Calculated properties

V4Mo3Cr2 (space group C2/m) was studied in r²SCAN, where its interband contribution to ε2 at 0.5 eV equals 91, its interband contribution to ε2 at 0.75 eV equals 64, its interband contribution to ε2 at 1 eV equals 44, its interband contribution to ε2 at 1.25 eV equals 37, its interband contribution to ε2 at 1.5 eV equals 33 and its interband contribution to ε2 at 2 eV equals 31.